Computed values

We ran RPBE//rev-vdW-DF2 on tmm ligand loss from Ru(tmm)(CO)3* to give Ru(CO)3* and tmm* on Ru(10-15) (tmm: trimethylenemethane) (remark: this method puts whole depositions too far uphill) and found that its reaction energy with each species adsorbed separately is -1.05 eV.